Compound	Symmetry	Case	Theory	Remark	Result
amorphous oxide of In and Zn in the atomic ratio 1:5	-	O atom (bonded to 2 In and 1 Zn; 3.44 Å from the defect) at an O vacancy holding one H (charge -1; as H on metal; the missing O was bonded to 3 In; nearest metals In at 2.1 Å, In at 2.1 Å, In at 2.3 Å, In at 3.5 Å and Zn at 3.5 Å)	HSE06 on r2SCAN geometries	such values missed their lab check; a learned potential made the glass; it may ionize in a larger cell; metals trap two of the electrons, and in HSE06 such forms are almost never as stable as charge +1	oxygen-17 quadrupolar coupling C_Q 5.60 MHz
amorphous InGaZnO_x (In/Ga/Zn molar ratio 5/1/6)	-	In atom (bonded to 6 O at 2.10 to 2.37 Å), undefected host, quenched structure no. 1	r2SCAN with semicore states	such values missed their lab check, which had only other elements; a learned potential made the glass	¹¹⁵In quadrupole coupling C_Q (eQV_zz/h) -166 MHz
gas-phase dissociative electron attachment e⁻ + MoCpCl(CO)3 → MoCl(CO)3⁻ + Cp	-	-	r2SCAN-D4//ωB97X-D3(BJ)	not checked against measurements	thermochemical reaction threshold ΔE(0 K) -0.39 eV
monoclinic ZrO2	P21/c	N-N pair (NO–NO), charge +4, at a 3-fold site of O, C1 symmetry, local vibrational mode: the only one, mainly a stretch of N-N	r2SCAN meta-GGA	-	fraction of the mode's kinetic energy on one of the two N atoms of the defect 0.50; fraction of the mode's kinetic energy on the other of the two defect N atoms 0.50
transition state in the aqueous cleavage of the Si-O bond of Si(OH)2F-OSiH3 (a cluster model of SiO2) by HCl	-	3 further explicit waters, etchant at 1 mol/L, its parts already together, direct path with no adduct; at this point: Si-Cl forms, Si-O breaks and 2 H transfers	B3LYP-D4/C-PCM	-	internuclear distance of the scissile Si–O bond to the leaving group 2.321 angstrom; imaginary-mode frequency νi (magnitude) 154 cm⁻¹; interatomic distance r(Si-Cl) for the developing bond 2.112 angstrom; attack angle relative to the bond to the leaving group 178 degrees
gas-phase dissociative ionization e⁻ + MeNHNH2 → CH3NHNH + H⁺ + 2 e⁻	-	parent molecule: methylhydrazine	CCSD(T)//ωB97X-D3(BJ)	-	thermochemical reaction threshold ΔE(0 K) 17.03 eV
electron-induced loss of a singly charged chlorine cation from gas-phase BClI leaving neutral BI and 2 free electrons	-	-	ωB97M-V//ωB97X-D3(BJ)	not checked against measurements	thermochemical reaction threshold ΔE(0 K) 16.66 eV
gaseous RhI4	-	name: rhodium tetraiodide	CCSD(T)//ωB97X-D3(BJ)	not checked against measurements; a ground state's spin is unsure	adiabatic ionisation potential (AIP) for forming the rearranged cation 8.68 eV; AEA 4.02 eV
zinc blende AlN with Mg on 25% of the cation sites and Mo on 8.33% of the cation sites	-	stress-free, one quasi-random Al32Mg12Mo4N48 cell	r2SCAN+rVV10	-	average effective coordination number of N 3.7; average length of bonds to N 1.918 angstrom
Gd-substituted m-phase ZrO2 (P21/c) with a Gd cation fraction of 6.25% and a compensating O-vacancy fraction of 1.56%	-	fully relaxed, single Zr30Gd2O63 SQS	r2SCAN+rVV10	not checked against measurements	average high-frequency dielectric constant ε∞ 4.80
Si–O bond-breaking reaction between H2O and the organosilicate low-k model compound Si(CH3)2F-OSiH3 in the aqueous phase	-	in neat water with 3 additional explicit waters, associative route	r2SCAN-D4/SMD//B3LYP-D4	this method missed its lab check; a lower path may exist	overall free-energy barrier ΔG‡ (25 °C, largest climb from the reactants or any earlier minimum) 94.6 kJ/mol; log10 k (Eyring, per bond, k in s⁻¹, 25 °C, pure water) -3.8
6-layer stack of InSe in AbbA BccB AbbA BccB AbbA BccB stacking	-	registry given bottom first, anions in caps	optB86b-vdW	not checked against measurements	calculated E_gap 0.5 eV